Calculated properties

[detailed balance with unit sticking on rev-vdW-DF2] Ru(Me-amd)2(CO)2 adsorbed on Ru(10-11), Me-amd: N,N'-dimethylacetamidinate (remark: this method missed its lab check on binding energies; some starts fell apart, so it may be short-lived): log10 of the thermal desorption rate constant k_des in s⁻¹ at 200 °C = -32.4, log10 of the thermal desorption rate constant k_des in s⁻¹ at 300 °C = -22.3, log10 of the thermal desorption rate constant k_des in s⁻¹ at 400 °C = -15.3